Calculations on potassium hydrogen sulfide (P1) with GGA-PBEsol yield an average volume per atom of 20.6 Å^3/atom.